First-principles data

monoclinic La2TaNbO8 (C2, monoclinic), -1.5% isotropic strain within the (100) plane by SevenNet-l3i5 (machine-learned potential) => E_strained − E_unstrained 3.247 meV atom⁻¹, mean biaxial stress (tension positive) -2.577 GPa
δ-Pd2Al3 (P-3m1), +3.38% shear strain between [0001] and [11-20] by EAM (force field) => E_strained − E_unstrained -0.858 meV atom⁻¹, shear stress τ -0.421 GPa
tetragonal Ag4WO5 (I4/m, tetragonal), +2% isotropic strain within the (001) plane by PET-OMat-S (machine-learned potential) => E_strained − E_unstrained 2.992 meV atom⁻¹, mean biaxial stress (tension positive) 1.688 GPa
orthorhombic SnGe (Amm2, orthorhombic), ε = -1.5% along [100], all other strain components zero by PBEsol (remark: doubtful) => E_strained − E_unstrained 2.517 meV atom⁻¹
rhombohedral Ag2SnCl6 (R-3, rhombohedral), -2% isotropic strain within the (0001) plane by PET-OMAD-S+D3(BJ) (machine-learned potential) => E_strained − E_unstrained 3.547 meV atom⁻¹, mean biaxial stress (tension positive) -1.286 GPa
trigonal Ga2AlBP3Sb (P3m1, trigonal), -0.75% isotropic strain within the (0001) plane by PET-MAD-S 1.6 (machine-learned potential) => E_strained − E_unstrained 1.077 meV atom⁻¹, mean biaxial stress (tension positive) -1.168 GPa
orthorhombic Co4RhNiAl6 (Imm2, orthorhombic), ε_[001] = +0.5%, uniaxial by PET-OMat-S (machine-learned potential) => E_strained − E_unstrained 0.210 meV atom⁻¹, σ_uniaxial (tensile > 0) 1.112 GPa
trigonal BaSi2 (P-3m1), -0.8% uniaxial strain along [11-20] by SevenNet-l3i5 (machine-learned potential) => E_strained − E_unstrained 0.210 meV atom⁻¹, σ_uniaxial (tensile > 0) -0.325 GPa
orthorhombic Nb2MoO8 (Cmm2, orthorhombic), ε = -3.6% along [010], all other strain components zero by PBEsol => E_strained − E_unstrained 20.53 meV atom⁻¹, σ_uniaxial (tensile > 0) -12.86 GPa
cubic Mg4SiGeO8 (F-43m, cubic), (001) plane strained biaxially by +1.5%, remaining dimensions unchanged by HSE06 (remark: doubtful: two programs disagree under PBEsol) => E_strained − E_unstrained 5.412 meV atom⁻¹
cubic Ag7Ge (Fm-3m, cubic), +0.5% isotropic strain within the (001) plane by GFN1-xTB (tight binding) => E_strained − E_unstrained 0.074 meV atom⁻¹, mean biaxial stress (tension positive) 0.197 GPa
orthorhombic W3MoO12 (Pmmm, orthorhombic), (010) plane strained biaxially by +1.6%, remaining dimensions unchanged by PBEsol => E_strained − E_unstrained 11.29 meV atom⁻¹, mean biaxial stress (tension positive) 8.329 GPa